First-principles data

Within r2SCAN, aluminum arsenide (AlAs) (#216) ([100] tensile deformation with full transverse and shear relaxation) is found to have an interatomic distance of the most elongated Al-As neighbor pair at 0% strain in tension of 2.457 Å, an interatomic distance of the most elongated Al-As neighbor pair at 1% strain in tension of 2.460 Å, an interatomic distance of the most elongated Al-As neighbor pair at 2.5% strain in tension of 2.466 Å, an interatomic distance of the most elongated Al-As neighbor pair at 5% strain in tension of 2.475 Å, an interatomic distance of the most elongated Al-As neighbor pair at 7.5% strain in tension of 2.487 Å and an interatomic distance of the most elongated Al-As neighbor pair at 10% strain in tension of 2.499 Å.